Calculated properties

CGeSi2 in P3m1, trigonal, C-site B (B(C)) (site 2 of 2), dopant: B, 12.5% by PBEsol → lattice constant a 3.436 Å, lattice constant c 11.86 Å, mean distance from the doped site to its 4 nearest neighbours 2.035 Å, change in volume per atom 1.447 %